DFT results

At the r2SCAN level, Sr2AlNbO6 (Fm-3m) (+1.6% uniaxial strain along [110], other dimensions held) shows a mean nearest-neighbour (NN) spacing of 2.095 angstrom, a shortest center-to-vertex distance in the Sr coordination polyhedron of 2.753 angstrom and a maximum distance from Sr to its first-shell neighbors of 2.798 angstrom.
At the HSE06 level, zinc telluride (ZnTe) (P6_422, #181) (+4.5% shear strain between [0001] and [1-100]) shows a mean nearest-neighbour (NN) spacing of 2.670 angstrom, a shortest center-to-vertex distance in the Zn coordination polyhedron of 2.662 angstrom and a maximum distance from Zn to its first-shell neighbors of 2.736 angstrom.
According to r2SCAN, Ti3TaNi2 (Fmm2, #42) (on the lattice of Zr3TaNi2) has a mean nearest-neighbour (NN) spacing of 2.662 angstrom and a mean bond length between the Ti site and its 15 nearest neighbours of 3.104 angstrom.
At the r2SCAN level, Ga3Al2P5 (Imm2, #44) (on the lattice of Ga3Al2As5) shows a mean nearest-neighbour (NN) spacing of 2.453 angstrom and a mean bond length between the P site and its 4 nearest neighbours of 2.456 angstrom.
According to r2SCAN, Ga3P2As (Imm2, #44) (on the lattice of Al3P2As) has a mean nearest-neighbour (NN) spacing of 2.380 angstrom and a mean bond length between the Ga site and its 4 nearest neighbours of 2.399 angstrom.
According to r2SCAN, LiAgAl2 (P4/mmm) (on the lattice of PdAgAl2) has a mean nearest-neighbour (NN) spacing of 2.675 angstrom and a mean bond length between the Li site and its 8 nearest neighbours of 2.649 angstrom.
According to PBEsol, Sn4Se3Te (R-3m) (+1.5% biaxial strain in the (0001) plane, other dimensions held) has a mean nearest-neighbour (NN) spacing of 3.027 angstrom, a shortest center-to-vertex distance in the Se coordination polyhedron of 3.008 angstrom and a maximum distance from Se to its first-shell neighbors of 3.014 angstrom.
At the r2SCAN level, CdBe2S2Se (Imm2, #44) (+1.6% uniaxial strain along [100], other dimensions held) shows a mean nearest-neighbour (NN) spacing of 2.205 angstrom, a shortest center-to-vertex distance in the Se coordination polyhedron of 2.245 angstrom and a maximum distance from Se to its first-shell neighbors of 2.245 angstrom.
At the r2SCAN level, TiPtCuAl (F-43m) (on the lattice of TiNiCuAl) shows a mean nearest-neighbour (NN) spacing of 2.559 angstrom and a mean bond length between the Pt site and its 8 nearest neighbours of 2.559 angstrom.
According to PBEsol, SrRh2P2 (I4/mmm) (on the lattice of BaRh2P2) has a mean nearest-neighbour (NN) spacing of 2.544 angstrom and a mean bond length between the Sr site and its 20 nearest neighbours of 3.585 angstrom.
At the r2SCAN level, CsRbTe (P4/nmm, #129) (+3% biaxial strain in the (001) plane, other dimensions held) shows a mean nearest-neighbour (NN) spacing of 3.846 angstrom, a shortest center-to-vertex distance in the Rb coordination polyhedron of 3.801 angstrom and a maximum distance from Rb to its first-shell neighbors of 3.801 angstrom.
According to r2SCAN, AlB2P2Sb (P3m1) (on the lattice of GaB2P2Sb) has a mean nearest-neighbour (NN) spacing of 2.124 angstrom and a mean bond length between the Al site and its 4 nearest neighbours of 2.298 angstrom.
At the r2SCAN level, BaSrSc2Se6 (Cm, #8) (on the lattice of BaSrSc2Te6) shows a mean nearest-neighbour (NN) spacing of 2.670 angstrom and a first-shell ⟨d⟩ at the Se site of 3.087 angstrom.
According to r2SCAN, PbGe2 (P-3m1, #164) (on the lattice of SnGe2) has a mean nearest-neighbour (NN) spacing of 2.485 angstrom and a mean bond length between the Pb site and its 4 nearest neighbours of 2.699 angstrom.
At the r2SCAN level, TaHfV2N4 (Pmm2, #25) (on the lattice of TaNbV2N4) shows a mean nearest-neighbour (NN) spacing of 2.116 angstrom and a mean bond length between the Hf site and its 6 nearest neighbours of 2.185 angstrom.
According to PBEsol, Cd3Sn (P4/mmm, #123) (on the lattice of In3Sn) has a mean nearest-neighbour (NN) spacing of 3.313 angstrom and a mean bond length between the Cd site and its 12 nearest neighbours of 3.316 angstrom.
At the r2SCAN level, BaIrRhO6 (P312, #149) (+1% uniaxial strain along [0001], other dimensions held) shows a mean nearest-neighbour (NN) spacing of 2.019 angstrom, a shortest center-to-vertex distance in the Ir coordination polyhedron of 1.929 angstrom and a maximum distance from Ir to its first-shell neighbors of 1.929 angstrom.
At the PBEsol level, tin monotelluride (SnTe) (P4_2/mmc, #131) (on the lattice of PtTe) shows a mean nearest-neighbour (NN) spacing of 2.593 angstrom and a mean bond length between the Sn site and its 4 nearest neighbours of 2.593 angstrom.
At the r2SCAN level, GaAlAsSb (R3m, #160) (-3% biaxial strain in the (0001) plane, other dimensions held) shows a mean nearest-neighbour (NN) spacing of 2.476 angstrom, a shortest center-to-vertex distance in the Al coordination polyhedron of 2.432 angstrom and a maximum distance from Al to its first-shell neighbors of 2.565 angstrom.
According to r2SCAN, AgCuHgSnS4 (I-4, #82) (+1.5% biaxial strain in the (100) plane, other dimensions held) has a mean nearest-neighbour (NN) spacing of 2.403 angstrom, a shortest center-to-vertex distance in the Sn coordination polyhedron of 2.455 angstrom and a maximum distance from Sn to its first-shell neighbors of 2.455 angstrom.
At the r2SCAN level, LiLuC (F-43m, #216) (on the lattice of LiScC) shows a mean nearest-neighbour (NN) spacing of 2.303 angstrom and a mean bond length between the Lu site and its 4 nearest neighbours of 2.303 angstrom.
According to r2SCAN, wurtzite indium monophosphide (+1.5% uniaxial strain along [1-100], other dimensions held) has a mean nearest-neighbour (NN) spacing of 2.567 angstrom, a shortest center-to-vertex distance in the In coordination polyhedron of 2.567 angstrom and a maximum distance from In to its first-shell neighbors of 2.575 angstrom.
At the r2SCAN level, Nb3Fe (Fm-3m, #225) (on the lattice of Nb3Ru) shows a mean nearest-neighbour (NN) spacing of 2.785 angstrom and a mean bond length between the Fe site and its 8 nearest neighbours of 2.785 angstrom.
According to PBEsol, ZrTiNSe (R3m, #160) (on the lattice of ZrTiCSe) has a mean nearest-neighbour (NN) spacing of 2.311 angstrom and a mean bond length between the N site and its 6 nearest neighbours of 2.219 angstrom.